According to ωB97M-V without VV10//ωB97X-D3(BJ), gaseous CoCp(C4H6) (name: (butadiene)(cyclopentadienyl)cobalt) has a dipole moment of 0.84 D. At the rev-vdW-DF2 level, gaseous Ga(C8H7F3NO2)3 (C8H7F3NO2 has SMILES Cc1nc(C=C([O-])C(F)(F)F)oc1C) (from the crystal with space group Pbca, 8 formula units per primitive cell, hypothetical packing copied from the Al analogue) shows a dipole moment of 9.10 D, an average Ga–O bond length of 1.981 Å and an average Ga–N bond length of 2.074 Å.